DFT results

crystal  theory  remark  reaction energy (each species adsorbed separately) [eV]
adsorbed CH2CN → adsorbed CHCN + adsorbed H on η2-CuAl(001) with Al/Cu termination, lattice axes labelled so that b < c < a  optB88-vdW//rev-vdW-DF2  not checked against measurements  0.21